First-principles data

monoclinic Ti<sub>7</sub>GeO<sub>16</sub> (Cm)
functional: r2SCAN
computed band gap: 2.7 eV

monoclinic LiCdZnInS<sub>4</sub> (P2/m), (001) slab
functional: HSE06, as a correction to r2SCAN+rVV10
ionisation energy by HSE06 at the most stable face: 7.18 eV
electron affinity by HSE06: 4.61 eV

monoclinic MgF<sub>2</sub> (P2/m)
functional: r2SCAN+rVV10
shear modulus: 33 GPa
Young's modulus: 81 GPa
measured: MgF2 (rutile, P42/mnm): shear modulus = 54.31 GPa (single crystal, 298 K, Hill average from single-crystal constants, ultrasonic pulse); MgF2 (tetragonal, P42/mnm): Young's modulus = 138.5 GPa

BaAc6Sb4Te2Se (I4/mmm)
functional: PBEsol
volume: 37 Å³ per atom

triclinic Cs<sub>7</sub>InAs<sub>8</sub>S<sub>16</sub> (P1)
functional: r2SCAN+rVV10
shear modulus: 10 GPa
Young's modulus: 24 GPa

orthorhombic Li<sub>2</sub>Sn<sub>3</sub>O<sub>7</sub> (Pnma)
functional: HSE06
computed least direct gap: 3.88 eV

orthorhombic Lu<sub>5</sub>ScAl<sub>6</sub>O<sub>18</sub> (Pmc2<sub>1</sub>)
functional: HSE06
computed band gap: 6.4 eV

monoclinic KSc<sub>3</sub>In<sub>2</sub>Se<sub>6</sub> (C2/m)
functional: r2SCAN+rVV10
bulk modulus: 47 GPa

orthorhombic Y<sub>2</sub>Mn<sub>3</sub>Al<sub>9</sub> (Cmcm), (001) slab
functional: r2SCAN
surface energy: 1.4 J/m²

hexagonal KAgTe (P6<sub>3</sub>/mmc)
functional: HSE06
computed least direct gap: 1.42 eV
computed band gap with spin-orbit coupling: 1.22 eV

hexagonal Pd<sub>12</sub>Cu<sub>3</sub>Sb<sub>4</sub> (P6<sub>3</sub>/m)
functional: r2SCAN
density: 10.83 g/cm³
energy above competing phases: 57 meV/atom
cohesive energy: 4.06 eV/atom
states at Fermi level: 0.38 per eV per atom

orthorhombic ZnBeSe<sub>2</sub> (Pmc2<sub>1</sub>), (100) slab
functional: r2SCAN
ionization potential: 6.2 eV

TlReTcO8 (P-1)
functional: r2SCAN+rVV10
formation energy: -1.5 eV per atom

chalcopyrite Ga<sub>2</sub>AsP (I-42d), H interstitial (H<sub>i</sub>)
functional: the study of a defect (r2SCAN, against HSE06's band edges)
defect's formation energy in mid-gap, under the growth that favours it: 2.31 eV

orthorhombic Ba<sub>2</sub>Sr<sub>2</sub>GeTe<sub>2</sub> (Fdd2)
functional: r2SCANh
formation energy: -1.5 eV per atom

hexagonal Zr<sub>5</sub>Al<sub>3</sub>C (P6<sub>3</sub>/mcm), (10-11) slab
functional: r2SCAN
surface energy: 2.0 J/m²

NaAgMgSnO4 (P21/c), Pd on Ag's site
functional: r2SCAN+rVV10, against HSE06's band edges
defect's donor level, below the conduction-band bottom: 1.93 eV
defect's acceptor level, above the valence-band top: 1.97 eV
defect's deepest level, from the nearer band edge: 0.87 eV
peak energy of the acceptor's emission: 1.65 eV
defect's classical barrier to capture: 2.48 eV

tetragonal Na<sub>6</sub>HgTe<sub>3</sub> (I4/mmm)
functional: DD-r2SCANH with spin-orbit coupling
computed band gap: 2.1 eV

monoclinic Ag<sub>3</sub>Ga<sub>2</sub>Te<sub>5</sub> (C2)
functional: r2SCAN
net magnetic moment: 0.0 μB per atom

monoclinic AlHSiO<sub>4</sub> (P2/m)
functional: r2SCAN
net magnetic moment: 0.0 μB per atom

triclinic CaBi<sub>7</sub>V<sub>8</sub>O<sub>32</sub> (P1), gap: HSE06, wavelength: 589, thickness: 500
functional: r2SCAN with independent particles and HSE06's gap, where absorption reaches 1 per μm
remark: by direct transitions alone, 0.07 eV above the indirect gap
photon energy at which absorption reaches 1 per μm: 1.33 eV

rhombohedral B<sub>5</sub>C<sub>3</sub>N<sub>4</sub> (R-3m)
functional: HSE06
computed least direct gap: 2.18 eV

rhombohedral Sc<sub>2</sub>Zr<sub>5</sub>O<sub>13</sub> (R3)
functional: r2SCAN
depth of the self-trapped hole's level: 1.84 eV
hole self-trapping energy: 0.66 eV

tetragonal SrCe<sub>2</sub>O<sub>4</sub> (I-42d)
functional: r2SCAN
volume: 15 Å³ per atom

Ta3Re2 (I4/mmm)
functional: revTPSS
net magnetic moment: 0.0 μB per atom

orthorhombic Co<sub>2</sub>Ni<sub>3</sub>Be<sub>4</sub>Si<sub>2</sub> (Immm)
functional: r2SCAN
bulk modulus: 176 GPa

tetragonal MgAl<sub>3</sub>SnN<sub>5</sub> (I-4)
functional: r2SCAN
net magnetic moment: 0.0 μB per atom

ZnBe3Se4 (Pmm2)
functional: r2SCAN+rVV10
shear modulus: 48 GPa
Young's modulus: 119 GPa

cubic MgBe<sub>31</sub>C<sub>16</sub> (I-43m)
functional: r2SCAN+rVV10
formation energy: -0.2 eV per atom

tetragonal ThOTe (P4/nmm)
functional: r2SCAN
bulk modulus: 35 GPa

trigonal Co<sub>20</sub>TaSe<sub>42</sub> (P-3)
functional: r2SCAN+rVV10
volume: 18 Å³ per atom

Nb15CrMn16 (Fm-3m), no spin
functional: r2SCAN
volume: 14 Å³ per atom